Calculations on TiZr₂C₂ [Immm] with r2SCAN+SOC yield a N(E) within ~0.2 eV of EF of 0.498 states/eV per atom.
Calculations on Fe₂PdAl₂B₂ [Cmmm] (ε_biax = -1.6% in the (001) plane) with HISS yield a N(E) within ~0.2 eV of EF of 0.151 states/eV per atom, a spin polarization around the Fermi energy of -0.23 % and a largest local spin magnetic moment μ_spin of 2.107 μ_B.
With HSE06 hybrid DFT, we obtain for YNiAl₄Si₂ [R3̄m] a N(E) within ~0.2 eV of EF of 0.172 states/eV per atom.
Calculations on MgHf₂Pt₄Zn [R3̄m] (+2.4% [0001] uniaxial strain) with OFR2 yield a N(E) within ~0.2 eV of EF of 0.491 states/eV per atom.
Calculations on NbAuMg [P6₃/mmc] with SCAN yield a N(E) within ~0.2 eV of EF of 0.769 states/eV per atom.
Calculations on CoPd₅ [R32] (ε_biax = -1% in the (0001) plane) with PBEsol+SOC yield a N(E) within ~0.2 eV of EF of 1.356 states/eV per atom, a largest local spin magnetic moment μ_spin of 2.148 μ_B and a maximum on-site orbital magnetic moment (absolute value) of 0.117 μ_B.
With PBEsol+SOC, we obtain for Cr₅AlSi₄ [P4/mmm] a N(E) within ~0.2 eV of EF of 0.947 states/eV per atom, a largest local spin magnetic moment μ_spin of 1.959 μ_B and a maximum on-site orbital magnetic moment (absolute value) of 0.009 μ_B.
With DFT (PBEsol), we obtain for TiRuNi3Al3 [Amm2] (-1.6% uniaxial strain along [100]) a N(E) within ~0.2 eV of EF of 0.638 states/eV per atom, a total energy per atom referenced to zero strain of 2.508 meV atom⁻¹ and a uniaxial stress σ (positive in tension) of -3.730 GPa.
Calculations on MnAu₄CuGa₂ [P4/mmm] with DFT-LDA (remark: not the ground state) yield a N(E) within ~0.2 eV of EF of 0.341 states/eV per atom, a spin polarization around the Fermi energy of -5.86 % and a largest local spin magnetic moment μ_spin of 3.479 μ_B.
With DFT-LDA, we obtain for ZrTi3Ge2 [Fmm2] (+1.6% uniaxial strain along [100]) a N(E) within ~0.2 eV of EF of 0.675 states/eV per atom.
With r2SCAN meta-GGA, we obtain for Rh₃Al₃Si [R3̄m] a N(E) within ~0.2 eV of EF of 0.512 states/eV per atom, an isotropic shear modulus μ (Hill approximation) of 70.90 GPa, a Hill Young's modulus EH of 188.7 GPa, an elastic stiffness constant C11 of 310.9 GPa, an elastic stiffness constant C12 of 147.8 GPa and an elastic stiffness constant C13 of 112.1 GPa.
Calculations on Ta₃NbRu₄ [I4/mmm] (+1.6% strain along [110], no Poisson relaxation) with DFT (PBEsol) yield a N(E) within ~0.2 eV of EF of 0.838 states/eV per atom, a total energy per atom referenced to zero strain of 5.099 meV atom⁻¹ and a uniaxial stress σ (positive in tension) of 6.672 GPa.
With DFT (PBEsol), we obtain for CuZn [Pmmn] a N(E) within ~0.2 eV of EF of 0.268 states/eV per atom.
With DFT (PBEsol), we obtain for Rh3Te2 [R32] a N(E) within ~0.2 eV of EF of 0.646 states/eV per atom.
Calculations on WNi₇ [P6̄m2] with DFT-LDA yield a N(E) within ~0.2 eV of EF of 0.918 states/eV per atom.
Calculations on Mo₂Cr₃C₂ [C2/m] with MS-PBEl (remark: doubtful: the average over energy may be far from the value at the Fermi level itself, and can even change the other way) yield a N(E) within ~0.2 eV of EF of 0.662 states/eV per atom.